Within RPBE//r2SCAN+rVV10, the etch step F2(g) → F (on a further Ge) + F (on the site's own Ge), with the surface's Ge-Ge and Ge-Ge (the named bond) parted, and Ge-H formed (the first reaction of F2 near the Ge-Ge back bond of (*Ge)3GeH) on H-terminated Ge(111) (one H per surface Ge atom) (1.25 nm² surface cell) (remark: not checked against measurements) is found to have a reaction energy (from the separated reactants to the product) of -3.83 eV.
Within r2SCAN+rVV10//rev-vdW-DF2, Si₂H₆(ad) → 2 SiH₃(ad) on Si-terminated TaSi₂(101̄2), precovered with 6.5 I per nm² (surface cell area 1.53 nm²) (remark: not checked against measurements; the surface itself rearranges; an adsorbed state may be short-lived; the layer rearranges into a higher form than its reference, and a lower one may exist; the search may have missed a lower arrangement of the layer) is found to have a reaction energy (each species adsorbed separately) of 1.37 eV.